| Crystal | Space group | Case | Method | Result |
|---|---|---|---|---|
| CsCe6O12 | P-3m1 | - | r2SCAN meta-GGA | bulk modulus 130 GPa |
| triclinic K$_{2}$MoSi$_{3}$O$_{9}$ | P$\bar{1}$ | - | r2SCAN+U | average volume per atom 13.7 Å³ per atom |
| monoclinic TaWO$_{5}$ | C2/c | - | r2SCAN+U | bulk modulus 226 GPa |
| tetragonal Mn$_{3}$MoN$_{4}$ | I$\bar{4}$2m | double counting: following, kelvin: 600 | r2SCAN+DMFT at 600 K, paramagnetic | max. long-lived local moment m$_{z}$ (DMFT, PM phase) 4.45 Bohr magnetons |
| tetragonal MgNiPt$_{2}$ | P4/mmm | neutral missing Mg atom (v$_\text{Mg}$) | r2SCAN meta-GGA | ΔM$_{tot}$ per vacancy 0.35 Bohr magnetons |
| VCu | P4/nmm | - | r2SCAN meta-GGA | maximum magnetic moment on an individual atom 0.83 Bohr magnetons; magnetization 0.00 T; absolute value of the spin polarization at E$_{F}$ 0.00 %; energy by which FM order is favored over the best competing order -9 meV per magnetic atom |
| Ca16PdSn15O48 | R3 | - | B3LYP | calculated E$_{g}$^SOC 4.27 eV; mass per unit volume 5.02 g cm⁻³; energy relative to competing phases 3 meV/atom |
| monoclinic AgAuSe | C2/m | - | HSE06 hybrid DFT | calculated E$_{g}$^SOC 0.98 eV |